DFT results

According to r²SCAN+rVV10, a surface Al atom (bonded to 6 Ni and 2 Al, and to O of the adsorbate; 0.4 Å above the adsorbate-free surface's top heavy atom) beside intact adsorbed SiMe3(OMe) on bare NiAl(110) surface (coverage = 1.08/nm2) has a shortest bond length Al-Ni of 2.50 Å, a longest bond length Al-Ni of 2.82 Å, a shortest bond length Al-Al of 2.87 Å, a longest bond length Al-Al of 2.90 Å and a bond length Al-O (to the adsorbate) of 2.08 Å.